Relaxed structures from a DFT study of Se on O's site in Ga2O3 (C2/m); on the O site with 3 Ga at a mean 1.91 Å

They can include metastable forms, forms that only their symmetry keeps from distorting, and reference structures, such as a clean host or a free molecule. Many lattices were held, and may come from another functional. Learned potentials proposed many of the starting structures, and made any amorphous part.

A supercell with the defect (68 Ga, 101 O and 1 Se atoms, charge +3, net moment 1 μB), relaxed in HSE06:
170
Lattice="-3.3507 -4.5598 -11.2842 -1.3888 -12.1593 5.641 -10.8679 6.0797 -5.6454" pbc="T T T"
Ga -13.52 -1.516 -15.256
Ga -13.52 1.524 -15.259
O -13.06 -4.556 -13.495
O -13.069 -1.513 -13.49
O -13.06 1.522 -13.492
Ga -10.16 -3.058 -12.925
Ga -10.156 -0.009 -12.94
O -9.198 -4.624 -12.61
O -9.179 -1.536 -12.645
Ga -13.446 -6.063 -12.321
Ga -13.387 -3.034 -12.346
Ga -13.362 0.011 -12.329
O -5.353 -4.534 -11.701
O -11.488 -6.072 -11.637
O -11.516 -3.044 -11.646
O -11.497 -0.01 -11.647
O -7.375 -6.074 -11.159
O -13.6 -7.592 -10.925
O -13.591 -4.564 -10.939
O -7.442 -3.078 -10.933
O -13.572 -1.53 -10.938
Ga -9.073 -6.099 -10.488
Ga -5.471 -5.979 -10.41
Ga -5.575 -2.995 -10.266
Ga -11.679 -10.649 -10.224
Ga -11.765 -7.632 -10.217
Ga -11.743 -4.545 -10.224
Ga -11.66 -1.532 -10.249
Ga -11.671 1.513 -10.24
O -9.84 -7.647 -9.96
O -3.676 -6.085 -9.856
O -9.817 -4.566 -9.912
O -9.751 -1.556 -9.887
O -9.775 1.493 -9.895
Ga -8.774 -9.12 -9.6
Ga -8.759 -3.079 -9.605
Ga -8.776 -0.024 -9.627
O -12.019 -12.159 -9.064
O -12.04 -9.139 -9.063
O -12.046 -6.086 -9.088
O -5.929 -4.578 -9.088
O -12.037 -3.04 -9.073
O -5.923 -1.517 -9.083
O -12.027 -0.018 -9.1
O -11.994 3.036 -9.074
O -6.26 -7.212 -8.757
Se -7.722 -6.28 -8.378
O -8.302 -12.178 -7.859
O -8.323 0.014 -7.851
O -8.329 -9.109 -7.806
O -8.328 -3.086 -7.812
Ga -11.531 -0.03 -7.351
Ga -5.451 -13.669 -7.311
Ga -5.478 -10.627 -7.334
Ga -11.548 -9.133 -7.304
Ga -11.564 -6.093 -7.328
Ga -5.411 -4.523 -7.29
Ga -11.55 -3.059 -7.313
Ga -5.44 -1.502 -7.318
Ga -11.528 3.036 -7.31
O -4.456 -9.113 -7.072
O -10.53 -7.594 -7.057
O -10.513 -4.596 -7.07
O -4.477 -12.138 -7.041
O -10.555 -10.646 -7.004
Ga -5.366 -7.573 -7.048
O -4.424 -6.037 -6.971
O -4.443 -3.016 -7.019
O -10.558 -1.545 -7.014
O -10.592 1.502 -6.982
O -10.578 4.563 -6.982
Ga -8.67 -13.692 -6.699
Ga -8.655 -10.697 -6.686
Ga -2.512 -3.031 -6.707
Ga -8.655 -1.477 -6.703
Ga -8.671 1.524 -6.67
Ga -8.738 -7.757 -6.45
Ga -8.734 -4.392 -6.444
O -6.788 -13.688 -6.015
O -6.787 -10.626 -6.004
O -12.879 -9.118 -6.01
O -12.882 -6.08 -6.03
O -6.794 -4.56 -6.001
O -6.783 -1.521 -6.022
O -6.779 1.525 -5.993
O -6.795 -7.61 -5.894
O -8.828 -12.17 -5.285
O -8.844 -6.067 -5.323
O -2.68 -4.55 -5.281
O -2.673 -1.522 -5.321
O -8.851 0.027 -5.28
O -8.838 3.038 -5.253
O -8.843 -9.165 -5.191
O -8.845 -2.982 -5.206
Ga -6.951 -12.154 -4.594
Ga -13.057 -7.609 -4.615
Ga -6.903 -3.02 -4.595
Ga -6.94 0.035 -4.624
Ga -6.945 3.042 -4.564
Ga -6.93 -9.138 -4.504
Ga -6.923 -6.077 -4.517
O -5.066 -15.219 -4.266
O -5.05 -12.167 -4.285
O -5.021 -9.115 -4.291
O -11.136 -7.607 -4.299
O -5.015 -6.093 -4.261
O -11.133 -4.541 -4.307
O -5.018 -3.048 -4.271
O -11.185 -1.489 -4.272
O -5.034 -0.002 -4.272
O -11.228 1.552 -4.224
Ga -4.026 -1.517 -4.065
Ga -4.08 -13.691 -3.986
Ga -4.063 -10.653 -3.989
Ga -4.01 -7.613 -3.97
Ga -10.193 -6.074 -3.967
Ga -4.022 -4.57 -4.002
Ga -10.188 0.024 -3.979
Ga -10.215 -9.146 -3.918
Ga -10.216 -3 -3.925
O -7.317 -1.5 -3.508
O -7.281 -10.653 -3.411
O -7.308 -7.587 -3.39
O -7.267 -4.534 -3.42
O -7.265 1.51 -3.414
O -3.501 -1.533 -2.317
O -3.575 -13.684 -2.231
O -3.581 -10.646 -2.226
O -9.733 -9.116 -2.167
O -3.583 -7.615 -2.204
O -9.728 -6.075 -2.206
O -3.585 -4.572 -2.212
O -9.698 -3.01 -2.182
O -3.587 1.528 -2.249
Ga -6.933 -1.506 -1.771
Ga -6.818 -10.638 -1.638
Ga -6.828 -7.589 -1.62
Ga -6.832 -4.529 -1.629
O -5.831 -12.159 -1.369
O -5.835 -9.112 -1.378
O -5.843 -6.053 -1.358
O -11.952 -4.533 -1.388
O -5.856 -2.967 -1.333
Ga -3.883 -3.033 -1.162
Ga -3.875 0 -1.193
Ga -3.91 -12.165 -1.079
Ga -3.923 -9.141 -1.062
Ga -3.951 -6.113 -1.076
Ga -10.048 -7.59 -1.022
Ga -10.056 -4.555 -1.048
O -2.02 -9.139 -0.375
O -2.037 -6.116 -0.429
O -8.19 -4.566 -0.361
O -8.172 -7.591 -0.339
O -1.997 -3.047 -0.293
O -4.081 -10.645 0.339
O -4.086 -7.596 0.352
O -10.233 -6.082 0.369
O -4.06 -4.499 0.393
Ga -2.168 -4.708 0.858
Ga -2.193 -10.647 1.021
Ga -2.22 -7.639 1.046
O -6.419 -9.112 1.358
O -6.406 -6.072 1.384
Ga -5.434 -10.632 1.612
Ga -5.427 -7.6 1.655
O -2.503 -12.161 2.177
O -2.541 -9.138 2.196
O -2.57 -6.057 2.166
Ga -2.027 -12.142 3.935
